Simulation summary

## wurtzite SiGe(11-20), 9.9 Å film, hydrogen-capped
r²SCAN results
remark: doubtful: it includes the strain energy of another functional's geometry
excess energy per unit surface area vs. the bulk and free H2 molecules: 0.254 J/m^2

## Ge(001), 7.1 Å film, hydrogen-capped
revPBE+D3(BJ) results
remark: doubtful: it includes the strain energy of another functional's geometry
excess energy per unit surface area vs. the bulk and free H2 molecules: 0.966 J/m^2

## R8 Si(10-11), 19.8 Å film, hydrogen-capped
LDA results
remark: doubtful: it includes the strain energy of another functional's geometry
excess energy per unit surface area vs. the bulk and free H2 molecules: -0.042 J/m^2

## 4H-SiC(10-10), 8.0 Å film, hydrogen-capped
r²SCAN results
excess energy per unit surface area vs. the bulk and free H2 molecules: -0.011 J/m^2